amorphous La2O3, reaction La-O + H2O → La-OH + H-O of one molecule with one La-O bond, at one 2.35 Å bond picked as typical, with the attacked La bonded to 6 O, and the leaving O to 4 La at angles of 92°, 100° and 159° to the bond by r2SCAN+rVV10 (remark: this method missed its lab check on reaction energies; a learned potential made the glass; other bonds change too; the search is unsure in glasses with a metal; the molecule splits at another bond first; the attacked bond doesn't fully break) -> ΔG of reaction at 25 °C, 1 bar per gas -1.20 eV, ΔG of reaction at 400 °C, 1 bar per gas -0.57 eV, ΔG of reaction at 900 °C, 1 bar per gas 0.22 eV
amorphous LaAlO3, reaction Al-O + HCl → Al-Cl + H-O of one molecule with one Al-O bond, at one 1.74 Å bond picked for a low transition state and for a low product, with the attacked Al bonded to 4 O, and the leaving O to 2 Al and 1 La at angles of 121° and 143° to the bond by r2SCAN+rVV10 (remark: this method missed its lab check on reaction energies; a learned potential made the glass; other bonds change too; the search is unsure in glasses with a metal; the molecule splits at another bond first; the attacked bond doesn't fully break) -> ΔG of reaction at 25 °C, 1 bar per gas -0.98 eV, ΔG of reaction at 400 °C, 1 bar per gas -0.37 eV, ΔG of reaction at 900 °C, 1 bar per gas 0.41 eV